DFT results

TaRh2Al in #123 | PET-OMat-S (machine-learned potential) | formation energy: -0.80 eV/atom
beta-magnesium silver antimonide | PET-OMat-S (machine-learned potential) | formation energy: -0.20 eV/atom
InAl3SbAs3 in #6 | PBEsol | formation energy: -0.28 eV/atom
PbZn3Se3Te in #25 | PET-OMAD-S (machine-learned potential) | formation energy: -0.46 eV/atom
Ba3Bi2O8 in R-3m | MACE-MPA-0 (machine-learned potential) | formation energy: -1.88 eV/atom
ZrSn2 in #63 | HSE06 | formation energy: -0.45 eV/atom
MgSnTe2 in #166 | PET-OMAD-S (machine-learned potential) | formation energy: -0.55 eV/atom
CdZnTe2 in #25 | MACE-MPA-0 (machine-learned potential) | formation energy: -0.48 eV/atom
FeRh4 in #87 | SOGGA (remark: not the ground state) | formation energy: -0.01 eV/atom
SrAg2Se2 in P-3m1 | vdW-DF3-opt1 | formation energy: -0.90 eV/atom
Ca2PdSn3 in #8 | vdW-DF3-opt1 (remark: doubtful: it includes the strain energy of another functional's geometry) | formation energy: -0.67 eV/atom
LiSrCuCl6 in P312 | PBEsol | formation energy: -1.38 eV/atom
Sr4Cd3AgIn4 in Pm | SevenNet-0 (machine-learned potential) | formation energy: -0.44 eV/atom
Ti2Au in #139 | AM05 | formation energy: -0.36 eV/atom
CdSn4Te5 in #79 | PBEsol | formation energy: -0.28 eV/atom
MgYCuP2 in #156 | PET-MAD-S 1.6 (machine-learned potential) | formation energy: -1.07 eV/atom
Zr3CuAu2Ga3Sn3 in #2 | PBEsol | formation energy: -0.46 eV/atom
Zn4Hf3SnO12 in P-1 | r2SCAN+D3(BJ) (remark: doubtful: it includes the strain energy of another functional's geometry) | formation energy: -2.57 eV/atom
Cs2SrPb2Se4 in #12 | optPBE-vdW | formation energy: -1.16 eV/atom
SnSi3CGe3 in #6 | PBEsol | formation energy: 0.32 eV/atom
Pb5S4Se in #12 | r2SCAN | formation energy: -0.69 eV/atom
Pb2GeSiSe8 in #12 | HSE06 | formation energy: -0.13 eV/atom
SnBiTe3 in #148 | LDA | formation energy: -0.14 eV/atom
Sc2ZrS4 in Cmmm | MACE-MPA-0 (machine-learned potential) | formation energy: -1.83 eV/atom
ZnCd2Al3Bi3Se3 in #8 | r2SCAN (remark: doubtful: two programs disagree under PBEsol) | formation energy: -0.40 eV/atom
PbB2SiO6 in #148 | PBEsol | formation energy: -2.31 eV/atom
ZrTiNb2N4 in #47 | SevenNet-l3i5 (machine-learned potential) | formation energy: -1.32 eV/atom
ZrNbAs in #129 | r2SCAN | formation energy: -0.94 eV/atom
ScRuNiGa in #216 | PBEsol | formation energy: -0.54 eV/atom
YGaO2Se in P4mm | HSE06 | formation energy: -2.39 eV/atom
Cs2SrMnBr6 in P-3m1 | r2SCAN | formation energy: -2.04 eV/atom
Li3Sc3Ag3AlGa2 in Imm2 | rev-vdW-DF2 (remark: doubtful: it includes the strain energy of another functional's geometry) | formation energy: -0.37 eV/atom